Q: What does r²SCAN give for Zr2ZnGa5 (112) [I-4m2, tetragonal]?
A: The surface energy is 1.44 J/m2.

Q: What does r²SCAN give for XA-type Fe2CoSi (110)?
A: The surface energy is 2.31 J/m2.

Q: What does r²SCAN give for Zr2WRe3 (01-15) [R-3m, rhombohedral]?
A: The surface energy is 3.00 J/m2.

Q: What does r²SCAN give for Al23VTe12S24 (-111) [P1, triclinic] (remark: may be polar)?
A: The surface energy is 0.64 J/m2.

Q: What does r²SCAN give for Mg5PtV12O36 (100) [C2/m, monoclinic]?
A: The surface energy is 0.62 J/m2.

Task: estimate the r²SCAN result for Be12CON6 (10-11) [R-3, rhombohedral].
Answer: surface energy 1.18 J/m2

Task: estimate the r²SCAN result for Ta2Ru4SnGe (103) [I41/amd, tetragonal].
Answer: surface energy 1.72 J/m2

Task: estimate the r2SCAN+rVV10 result for (COS)(CO2)7 (001) [P21, monoclinic].
Answer: surface energy 0.08 J/m2

Task: estimate the r2SCAN+rVV10 result for Mg2Cd2Te3Se (101) [C2, monoclinic].
Answer: surface energy 0.44 J/m2

Q: What does r2SCAN+rVV10 give for ZnBeTe2 (112) [P-4m2, tetragonal]?
A: The surface energy is 0.49 J/m2.

Q: What does r²SCAN give for Be2GeSiN4 (102) [I-42m, tetragonal]?
A: The surface energy is 2.51 J/m2.

Q: What does r²SCAN give for ScCo2RuB2 (010) [Cmmm, orthorhombic]?
A: The surface energy is 2.26 J/m2.